Simulation summary

| Crystal | Space group | Case | Method | Remark | Result | measured |
|---|---|---|---|---|---|---|
| ScAl2GaN4 | Pmm2 | - | hybrid DFT (HSE06) | - | calculated smallest direct gap 3.834 eV | - |
| Sr3YAl8 | P3m1 | on the lattice of Ca3YAl8 | DFT (r2SCAN) | - | mean distance to the nearest neighbour 2.936 Å; mean distance from the Sr site to its 16 nearest neighbours 3.334 Å | - |
| cubic ScIrSn | F-43m | - | DFT (PBEsol) | - | resistivity at 300 K 61 μΩ cm | - |
| monoclinic MnFePt4Ni4 | P2/m | - | r2SCAN+rVV10 | not the ground state | net magnetic moment 1.1 μB per atom | - |
| tetragonal Nb3W2Al | P4/mmm | - | PET-OMat-S (machine-learned potential) | - | elastic constant C44 56.00 GPa; Poisson's ratio (Hill average) 0.346; longitudinal speed of sound in a polycrystal 5.020 km/s; transverse speed of sound in a polycrystal 2.436 km/s; elastic Debye temperature 316.0 K | - |
| ScAgS2 | R-3m | - | DFT (r2SCAN) | - | mean electron effective mass 0.42 electron masses | - |
| orthorhombic SiS2 | Pnnm | - | HISS | - | calculated band gap 2.1 eV | - |
| rhombohedral Pb4SnSTe4 | R-3m | (10-10) plane strained biaxially by +2% | DFT (r2SCAN) | - | energy relative to the unstrained cell 5.838 meV/atom; mean in-plane stress, positive in tension 1.411 GPa | - |
| trigonal HfZrSnTe6 | P3m1 | - | hybrid DFT (HSE06) | - | calculated band gap 0.0 eV | - |
| K2NiF4-type Rb2MgF4 | I4/mmm | +3% uniaxial strain along [100] | DFT (PBEsol) | - | lowest optical phonon at the zone centre (negative if imaginary) 77.60 cm⁻¹ | - |
| rhombohedral SrCu4Ag | R3m | - | DFT (PBEsol) | - | transverse speed of sound in a polycrystal 1.766 km/s; elastic Debye temperature 232.8 K | - |
| tetragonal Ni2B | I4/mcm | 1.5 GPa | DFT (r2SCAN) | - | calculated band gap 0.0 eV | Ni2B (I4/mcm) at ambient pressure: band gap 0 eV (metallic, no gap) |
| GdBr2I | Cmcm | - | WC | - | largest spin moment on one atom 6.941 μB | - |
| HfZrCu2 | P4mm | - | MACE-MPA-0 (machine-learned potential) | - | volume 17 Å³ per atom | - |
| tetragonal MgHfN2 | I41/amd | - | r2SCAN+rVV10 | - | volume 11 Å³ per atom | - |
| NbS | P-6m2 | - | DFT (r2SCAN) | - | resistivity at 300 K 19 μΩ cm | - |